Simulation summary

Task: estimate the r2SCAN+rVV10 result for β-Mo2N(101) with a perovskite LaLuO3(111) overlayer, which rearranged (remark: this method missed its lab check).
Answer: total (electronic + ionic) dielectric constant of the film's bulk phase along the interface normal 28.1 and high-frequency relative permittivity ε∞ of the film's bulk crystal along the interface normal 4.44

Q: What does r2SCAN+rVV10 give for 1L SnS2 with a c-BN(110) overlayer (remark: this method missed its lab check)?
A: The total (electronic + ionic) dielectric constant of the film's bulk phase along the interface normal is 6.94 and the high-frequency relative permittivity ε∞ of the film's bulk crystal along the interface normal is 4.47.

Task: estimate the r2SCAN+rVV10 result for fcc Pt(111) with a tetragonal HfO2(101) overlayer, which rearranged (remark: this method missed its lab check).
Answer: total (electronic + ionic) dielectric constant of the film's bulk phase along the interface normal 66.3 and high-frequency relative permittivity ε∞ of the film's bulk crystal along the interface normal 4.78

Task: estimate the r2SCAN+rVV10 result for Fd-3m ZnGa2O4(110) on Im-3m Nb(110) (remark: this method missed its lab check).
Answer: total (electronic + ionic) dielectric constant of the film's bulk phase along the interface normal 10.5 and high-frequency relative permittivity ε∞ of the film's bulk crystal along the interface normal 3.87